Computed values

Q: What does r²SCAN give for Fe2Co7Al6 (R-3m, rhombohedral)?
A: The calculated band-gap energy is 0.00 eV.